Formula & Symmetry & Theory & Remark & Result \\
\hline
RhTm3O6 & No. 148 & HSE06 & 4f levels left out & calculated least direct gap 3.88 eV \\
CsGdS4 & P4/nbm & HSE06 & - & calculated least direct gap 2.32 eV; density 4.44 g/cm³; energy above competing phases 11 meV/atom \\